Computed values

## PtCs2Cl2Br2 (Pmm2)
DFT-r2SCAN results
remark: doubtful
effective mass of electrons: 1.05 m_e